Calculated properties

harmonic transition-state theory on rev-vdW-DF2 predicts that the reaction Mo(CH2CHCH2)Cp(CO)2* → Mo(CH2CHCH2)(CO)2* + (Cp)* on Mo(110) precovered with 1.7 (Cp) per nm² (periodic surface cell of 1.75 square nanometres) (remark: this method missed its lab check on clean surfaces' barriers; a lower path may have been missed; only an estimate, as no saddle converged; may be too fast, as any rise to the separated fragments isn't counted; DFT didn't follow the whole path) has a log10 of the reaction probability per collision from the gas (300 °C, if the layer doesn't block it) of 0.0.
hybrid DFT (HSE06) predicts that silver at an interstitial site (Agᵢ) in cubic In₂O₃ (remark: a lower state may be missing; this method missed its lab check) has a lowest stable charge of 0.00 e.
PBE0-D3(BJ) on r2SCAN+rVV10 geometries gives the reaction B-N + H2O → B-OH + H-N of one molecule with one B-N bond in a-SiBCN containing 8 at.% H (Si₂₈B₂₄N₅₄C₈H₁₀ cell) (local geometry of one bond chosen for a low-lying saddle point: length 1.46 Å, target B attached to 2 N and 1 C, departing N attached to 1 B and 2 Si at 109° and 114° relative to the bond) (remark: the same calculation in r2SCAN+rVV10 missed its lab check on reaction energies; the glass is a bond-switching model; this glass's gap and easiest reactions may be those of defects; the attacked bond doesn't fully break) a reaction energy (from the free gas and the empty glass, negative if favourable) of -0.96 eV.
HISS predicts that a gallium dopant on a phosphorus site (GaP) in zinc-blende InP (μ_tot(q = -1) = 1 μB, μ_tot(q = -2) = 0 μB) (remark: this method missed its lab check) has a transition level above valence band (-1/-2) of 1.27 eV and a transition level below conduction band (-1/-2) of 0.46 eV.
ωB97M-V//ωB97X-D3(BJ) predicts that the gas-phase dissociation Mo(OMe)4⁻ → Mo(OMe)3⁻ + OCH3 (remark: not checked against measurements; a ground state's spin is unsure) has a dissociation energy at 0 K of 3.60 eV.
HSE06 on r2SCAN geometries predicts that a Ga atom (bonded to 4 O; 2.29 Å from the defect) at interstitial H (charge +1; as a hydroxyl; nearest metals Ga at 2.3 Å, Ga at 2.3 Å, Zn at 2.4 Å, Zn at 2.5 Å and In at 2.6 Å) in amorphous mixed oxide of indium, gallium and zinc in the atomic proportions 2:2:1 (remark: such values missed their lab check; a learned potential made the glass; includes a lasting rearrangement of the glass) has a quadrupole coupling C_Q of ⁷¹Ga of 25.4 MHz.
harmonic transition-state theory on r2SCAN+rVV10//rev-vdW-DF2 predicts that the reaction cyclo[C(C(C)(CH3))CCHC(CH3)(O)CHCH]* → cyclo[C(C(C)(CH2))CCHC(CH3)(O)CHCH]* + H* on Ru(10-11) (remark: the same calculation in rev-vdW-DF2 missed its lab check on barriers) has a log10 of the forward rate constant in s⁻¹ (200 °C) of 8.3, a log10 of the forward rate constant in s⁻¹ (300 °C) of 9.0, a log10 of the forward rate constant in s⁻¹ (400 °C) of 9.6 and a log10 of the backward rate constant in s⁻¹ (300 °C, per site at unit coverages) of 5.5.
RPBE on rescaled rev-vdW-DF2 geometries predicts that Pt_Si defect 4.6 Å beneath the Si/Ti-terminated (131) surface of C54 TiSi₂ (indexed with a < b < c) (remark: the same calculation in rev-vdW-DF2 missed its lab check on pure metals) has a substitution energy (Pt taken from solid Pt, Si returned to solid Si) of 0.68 eV.
RPBE + transition-state theory with r2SCAN vibrations gives Ni₂Si (Pnma, no. 62) (stoichiometric composition) (remark: the same calculation in r2SCAN missed its lab check on diffusion in compounds; a lower path may exist) a Arrhenius activation energy at 300 °C of the net-transport (not tracer) diffusivity of whole formula units (along c) of 2.49 eV, a log10 of the net-transport (not tracer) diffusivity of whole formula units in cm²/s at 100 °C (along c) of -35.4, a log10 of the net-transport (not tracer) diffusivity of whole formula units in cm²/s at 300 °C (along c) of -23.7 and a log10 of the net-transport (not tracer) diffusivity of whole formula units in cm²/s at 400 °C (along c) of -20.4.
hybrid DFT (HSE06) gives nitrogen at an interstitial site (Nᵢ) in alpha-quartz SiO₂ (P3₂21, no. 154) (charge -2, spin 1/2, about C1 symmetry, nucleus: O with 2 Si at 1.60 Å, 2.87 Å from the atom with the most spin) (remark: this charge is never the stable one) a principal ¹⁷O hyperfine value (smallest in size) of -2.23 MHz, a principal ¹⁷O hyperfine value (middle in size) of -2.27 MHz, a principal ¹⁷O hyperfine value (largest in size) of -6.11 MHz and a core-polarization part of the isotropic ¹⁷O hyperfine coupling of 0.73 MHz.
optB86b-vdW on r2SCAN geometries gives dissolved Ru in Ta4N3 (I4/mmm) (an ordered alloy, rich limits set by the pure elements or spontaneous vacancies, ignoring other compounds) (remark: not checked against measurements; this route is in doubt) an equilibrium activation energy of diffusion as an interstitial, from its most stable site (Ta-rich) of 6.66 eV and an equilibrium activation energy of diffusion as an interstitial, from its most stable site (N-rich) of 7.45 eV.
HISS predicts that oxygen vacancy with incorporated hydrogen near the interface between amorphous Al₂O₃ and the amorphous InGaZn₄O₇ beneath it (0.2 Å into the a-InGaZn₄O₇ from interface 2) (remark: one site in one model; the passivant doesn't stay bonded at the defect; includes a wider rearrangement of the stack; the same calculation in HSE06 missed its lab check) has a transition level above valence band of amorphous InGaZn4O7 (+3/+1) of 2.99 eV.
RPBE on r2SCAN geometries gives one impact of a neutral 6.8 eV Xe atom on bare Pt(111) (incident at 30° from the normal, on a line that passes 1.24 Å from Pt at the top and 1.32 Å from Pt at the top, slab at 0 K, at the moment of the greatest force on the projectile) (remark: not checked against measurements; one trajectory, not a mean) a potential energy (relative to the slab at rest and the projectile far away) of 4.04 eV.
r2SCAN+rVV10 with HSE06 band edges predicts that interstitial Ni in In3AlAs4 (P-43m) (an ordered alloy) (remark: a lower state may be missing) has a zero phonon line (hole capture at charge 0) of 0.54 eV.
RPBE gives a single Ru adatom at a B step (with a triangular microfacet) of Rh(111) (remark: the adatom is metastable, as it's lower once it enters or rearranges the surface; functionals disagree on its spin) an energy at the step's foot relative to the terrace of -0.823 eV.
HSE06 on r2SCAN geometries predicts that a Ga atom (bonded to 4 O; 3.78 Å from the defect) at an O vacancy (charge +2; the missing O was bonded to 3 Ga; nearest metals Ga at 2.0 Å, Ga at 2.2 Å, Ga at 2.4 Å, Zn at 3.1 Å and Ga at 3.1 Å) in amorphous GaZnO_x (Ga/Zn = 2/1) (remark: such values missed their lab check; a learned potential made the glass) has a quadrupole coupling C_Q of ⁷¹Ga of -20.5 MHz.